DFT results

Calculations on LiAgPb2Br6 [#146] (on the lattice of LiAgPb2Cl6) with DFT (PBEsol) yield a static dielectric constant of 14. With DFT (PBEsol), we obtain for Pb3ZnSTe3 [#38] (remark: doubtful) a static dielectric constant of 43. Calculations on titanite-type CaSi2O5 [#15] with r2SCAN+D3(BJ)-ATM yield a static dielectric constant of 10. With DFT (PBEsol), we obtain for BeCdSeTe [Pmm2] (+1.5% uniaxial strain along [001]) (remark: doubtful) a static dielectric constant of 11. With r2SCAN meta-GGA, we obtain for ordered Cs0.5K0.5AgO2 [#5] (-3% biaxial strain in the (001) plane, other dimensions held) a static dielectric constant of 6. Calculations on ordered Ba0.5Sr0.5F2 [#129] (2 + 2 superlattice) with DFT (PBEsol) yield a static dielectric constant of 8. With r2SCAN meta-GGA, we obtain for Na2PbCdCl6 [#146] (+1% uniaxial strain along [1-100]) a static dielectric constant of 10. With r2SCAN meta-GGA, we obtain for Li3LuBr6 [#146] a static dielectric constant of 11. Calculations on Rb2AuCl [#166] with BLYP yield a static dielectric constant of 7. Calculations on CsRbLi4AsP [Pmm2] with DFT (PBEsol) (remark: doubtful) yield a static dielectric constant of 13. Calculations on SnGe3Se8 [C2] with r2SCAN meta-GGA yield a static dielectric constant of 9. With r2SCAN meta-GGA, we obtain for GaAl2BP4 [#6] (remark: doubtful) a static dielectric constant of 10.